DFT results

β-Si₃N₄(0001) with NH₂ and NH coverages of 6.0 and 6.0 nm⁻², band of the antisymmetric deformation of CH3 bonded to N (4 modes per cell) at the reacting site after the step N-Hf(NH2)(NMe2)2* + NH3 → N-Hf(NH2)2(NMe2)* + HNMe2 (earlier: Hf(NMe2)4 binds at N-H and loses NMe2 as HNMe2, then NH3 replaces the grafted group's NMe2 with NH2, releasing HNMe2), in-plane cell area of 1.5 nm² by rev-vdW-DF2 (remark: such values missed their lab check in r2SCAN+rVV10; the product may have lower forms) -> harmonic freq. (intensity-weighted avg.) 1426 cm⁻¹
OH-terminated α-cristobalite SiO₂(101) with 4.9 single Si-OH groups per nm², band of the rock of CH2 bonded to C and Ru (mixed with the wag of CH2 bonded to C and Ru; one mode per cell) at the reacting site after the step O-H* + Ru(EtCp)(dmpd) → O-Ru(dmpd)* + EtCpH (dmpd = 2,4-dimethylpentadienyl), in-plane cell area of 1.6 nm² by DFT (PBEsol) (remark: not checked against measurements; the product may have lower forms) -> IR intensity per cell with the field normal to the surface 11 km/mol
tetragonal HfSiO₄ (I4₁/amd, No. 141), cobalt incorporated on the hafnium sublattice, charge +1, spin 3, about C1 symmetry, nucleus: Si with 4 O at 1.59 to 1.67 Å, 3.34 Å from the atom with the most spin by DD-PBE0 on HSE06 geometries (remark: a lower, rearranged state exists; the ground state is unsure) -> net spin within the atom's Voronoi cell -0.011 electrons
amorphous indium zinc oxide with an atomic In:Zn ratio of 5:1, O atom (bonded to 3 In; 3.66 Å from the defect) at an O vacancy holding two H (charge +2; as one H on metal and a hydroxyl; the missing O was bonded to 3 In; nearest metals In at 2.0 Å, In at 2.1 Å, In at 2.3 Å, Zn at 3.4 Å and In at 3.6 Å) by DFT (r2SCAN) (remark: not checked against measurements; a learned potential made the glass; without the cell's charged background, about 0.2 eV higher per unit of positive charge; with the core hole its sign may differ) -> O 1s BE shift (initial state only) vs. mean O BE of the defect-free film -0.47 eV, ΔE_B(O 1s, initial state) with respect to the same site in the defect-free cell 0.10 eV
SnO (P4/nmm), litharge structure, in tension along [001], other stresses relaxed by r2SCAN+rVV10 -> volume change at 10% tensile strain 8.8 %, volume change at 10.6% tensile strain 9.4 %, volume change at 11.2% tensile strain 10.0 %, volume change at 11.9% tensile strain 10.5 %, volume change at 12.5% tensile strain 11.1 %, volume change at 13.1% tensile strain 11.6 %
Ti-on-Ga substitutional defect near the amorphous HfO₂/amorphous InGa₃Zn₂O₈ heterointerface, 0.5 Å from interface 2 in a-InGa₃Zn₂O₈, coordinated by 4 O by hybrid DFT (HSE06) (remark: one site in one model) -> total spin moment in charge state +1 0.00 Bohr magnetons, d_min of the Ti atom (bond to O, q = +1) 1.765 Å, IAO charge of the Ti atom, charge state +1 1.53 e
a bilayer of GaSe-type Ga2SSe (S-Ga-Ga-Se from the bottom) on HfS2 sliding from AbC AbbA to AbC BccB stacking, sites lettered from the bottom, anions in capitals, strained to a common lattice by r2SCAN+rVV10 (remark: not checked against measurements) -> interlayer binding energy (in AbC AbbA stacking) 16.14 meV/Å², sliding barrier out of AbC AbbA stacking 18.91 meV per unit cell, sliding barrier per area out of AbC AbbA stacking 1.642 meV/Å², sliding barrier out of AbC BccB stacking 8.78 meV per unit cell
2H-WSe₂, defect pair of oxygen incorporated on the selenium sublattice and nitrogen incorporated on the selenium sublattice, 2H polytype, at the measured lattice, charge -1, C3v symmetry, local vibrational mode: the highest of 5, shared by the defect's N and O by hybrid DFT (HSE06) -> harmonic frequency 726 cm⁻¹
V_O near the SiO₂/Ge(001) interface, 0.5 Å into the amorphous SiO2 from interface 1, total charge 0, reaction: Si-Ge + H2 → Si-H + H-Ge by r2SCAN+rVV10 (remark: one path at one site in one model; an end point may not be fully relaxed; may include a change elsewhere in the stack; more than one step, with one saddle converged; the path dips below its start; the reactants have a lower arrangement; not checked against measurements) -> forward reaction barrier 0.95 eV
4H-SiC, iron incorporated on the carbon sublattice, 4H structure, C(k) site, charge state 0, Fe off-site as in an interstitial–vacancy complex by HSE06 (partly with r2SCAN force constants) + T-matrix (remark: not checked against measurements; from a small supercell, whose images affect the defect strongly) -> lowest phonon resonance frequency (sharp or broad resonance) in the scattering phase shifts 4.4 THz
GaN (gallium nitride), defect pair of beryllium incorporated on the gallium sublattice and boron incorporated on the gallium sublattice, charge 0, Cs symmetry, local vibrational mode: the 10th highest of 11, in a phonon gap by DFT (r2SCAN) -> mode kinetic energy fraction on the defect Be 0.25, mode kinetic energy fraction on N at 1.60 Å from the defect's B 0.17, mode kinetic energy fraction on the defect B 0.14, mode kinetic energy fraction on N at 1.66 Å from the defect's B 0.08, mode kinetic energy fraction on N at 1.65 Å from the defect's B 0.08, mode kinetic energy fraction on N at 1.67 Å from the defect's B 0.05
cubic BeSe (beryllium selenide) (F-43m, No. 216), cleavage along the (111) plane, cleaved between atomic layers 2.24 Å apart, one surface Be-terminated and the other Se-terminated by DFT (r2SCAN) (remark: on a k-mesh that may miss the band edges) -> computed band gap at a rigid opening of 0.15 Å 3.08 eV, computed band gap at a rigid opening of 0.3 Å 2.90 eV, computed band gap at a rigid opening of 0.45 Å 2.64 eV, computed band gap at a rigid opening of 0.6 Å 2.34 eV, computed band gap at a rigid opening of 0.65 Å 2.23 eV, computed band gap at a rigid opening of 0.8 Å 1.90 eV